gaseous VO(OH)3, name: trihydroxooxovanadium by ωB97X-D3(BJ) => ZPE correction 1.216 eV, lowest harmonic vibrational wavenumber 239 cm-1, highest normal-mode frequency (harmonic) 3905 cm-1
gaseous GaHMeCl⁺, doublet, cation of: chlorohydrido(methyl)gallium by ωB97X-D3(BJ) => ZPE correction 1.137 eV, lowest harmonic vibrational wavenumber 24 cm-1, highest normal-mode frequency (harmonic) 3260 cm-1
gaseous Mo(CO)5(N2), name: pentacarbonyl(dinitrogen)molybdenum by ωB97X-D3(BJ) => ZPE correction 1.361 eV
gaseous Rh(Me-amd)(CO)⁺, doublet, cation of: carbonyl(N,N'-dimethylacetamidinato)rhodium by ωB97X-D3(BJ) => ZPE correction 3.817 eV
gaseous CF3Br⁺, doublet, cation of: bromotrifluoromethane by ωB97X-D3(BJ) (remark: a structure keeps a stray imaginary mode) => ZPE correction 0.378 eV, highest normal-mode frequency (harmonic) 1472 cm-1
gaseous Zn(nBu)⁺, singlet, cation of: butylzinc by ωB97X-D3(BJ) => ZPE correction 3.321 eV
gaseous GeMe2Cl⁺, singlet, cation of: chlorodimethylgermanium by ωB97X-D3(BJ) => ZPE correction 2.033 eV
gaseous Si(SiH3)F3⁺, doublet, cation of: trifluoro(silyl)silane by ωB97X-D3(BJ) => ZPE correction 0.899 eV, lowest harmonic vibrational wavenumber 78 cm-1, highest normal-mode frequency (harmonic) 2324 cm-1
gaseous AlF3(OMe2)⁺, doublet, in loosely held pieces, cation of: (dimethyl ether)trifluoroaluminium by ωB97X-D3(BJ) => ZPE correction 2.332 eV
gaseous WEtCl5⁺, doublet, rearranged, cation of: pentachloro(ethyl)tungsten by ωB97X-D3(BJ) => ZPE correction 2.016 eV
gaseous ReO2(NH2)⁺, doublet, cation of: amidodioxorhenium by ωB97X-D3(BJ) => ZPE correction 0.890 eV, lowest harmonic vibrational wavenumber 132 cm-1, highest normal-mode frequency (harmonic) 3564 cm-1
gaseous RhH(CO)3, name: tricarbonylhydridorhodium by ωB97X-D3(BJ) => ZPE correction 0.857 eV, lowest harmonic vibrational wavenumber 36 cm-1, highest normal-mode frequency (harmonic) 2244 cm-1
gaseous NbCl5(PH3), name: pentachloro(phosphine)niobium by ωB97X-D3(BJ) => ZPE correction 0.950 eV
gaseous Se(SiMe3)Cl, name: chloro(trimethylsilyl)selenium by ωB97X-D3(BJ) => ZPE correction 3.103 eV
gaseous Mn(O2CH)2⁻, septet, anion of: bis(formato)manganese by ωB97X-D3(BJ) (remark: a ground state's spin is unsure) => ZPE correction 1.248 eV
gaseous W(OH)⁺, quintet, cation of: hydroxotungsten by ωB97X-D3(BJ) => ZPE correction 0.325 eV